Calculated properties

## Mg$_2$SnSiN$_4$ [I$\bar{4}$], (100) surface, 11.8 Å film
TPSS results
remark: doubtful: it includes the strain energy of another functional's geometry
E$_{surf}$: 2.8 J/m²